DFT results

Ti6RuAlC4 (P-6m2), neutral Ru-on-Ti antisite (site 1 of 3), 48-atom cell, from the pure elements / r2SCAN+rVV10 / E_form: 1.28 eV
calcium nickel antimonide (CaNi3Sb2) (C2/m) / PET-OMat-S (machine-learned potential) / lowest Γ-point phonon frequency excluding acoustic modes (imaginary reported as negative): 46.51 cm-1
ordered TaW2.5Mo0.5N4 (P1) / r2SCAN+SOC / density of states within about 0.4 eV of the Fermi energy: 0.438 states/eV per atom
ordered Hf0.5Zr0.5B2 (P6/mmm), sodium-on-zirconium substitution, 1 in 4 / HSEsol+SOC / density of states within about 0.4 eV of the Fermi energy: 0.117 states/eV per atom